First-principles data

Task: estimate the GGA-PBEsol result for orthorhombic CoPtSi2 (cobalt platinum silicide) in Pmn2_1.
Answer: calculated E_gap 0.00 eV

Task: estimate the HSEsol result for CdNiCl4 in C2/m.
Answer: calculated E_gap 4.15 eV

Task: estimate the GGA-PBE result for a MgAgAs-type SnAuSc(110) slab (16.1 Å thick).
Answer: calculated E_gap 0.00 eV

Q: What does GGA-PBEsol give for trigonal Zr2TaC3 (zirconium tantalum carbide) in P-3m1?
A: The calculated E_gap is 0.00 eV.